Simulation summary

Crystal & Case & Method & Remark & Partial charge of the reacting O atom at the transition state from Bader analysis [e] & Partial charge of the reacting H atom at the transition state from Bader analysis [e] & Partial charge of the reacting Hf atom at the transition state from Bader analysis [e] & Partial charge of the reacting N atom at the transition state from Bader analysis [e] \\
\hline
amorphous SiO2 with 4.1 OH per nm² & reaction [C4H10O2Si]H* + HfCp(NMe2)3 → [C4H10O2Si]Hf(C5H5)(NMe2)2* + HNMe2 (HfCp(NMe2)3 = (cyclopentadienyl)tris(dimethylamido)hafnium) at a full inhibitor layer of butyltrihydroxysilane (bound by Si(nBu)(OH)3 + H* → SiC4H11O2* + H2O; 2.8 per nm²), less one molecule per cell,, 1.45 nm² cell & r2SCAN+rVV10 & one patch of a glass that a learned potential made; the slab has a lower form & -1.53 & 0.59 & 2.34 & -1.24 \\